[DFT-r2SCAN] W (Im3̄m, #229), interstitial O, periodic simulation cell of 108 sites: net Bader charge of oxygen = -1.27 e, closest O-W contact = 1.96 Å, CN(O) = 4, defect relaxation volume = 9.4 Å^3, lowest eigenvalue of the elastic dipole tensor = 18.6 eV, intermediate principal component of the force-dipole tensor = 18.8 eV